Simulation summary

tetragonal InSb2O6 in P42/mnm
functional: r2SCAN+rVV10, from the optical spectrum
ω_p,intra: 2.94 eV

ZnSc8Ti9N18 in R-3m
functional: r2SCAN, from the optical spectrum
ω_p,intra: 4.49 eV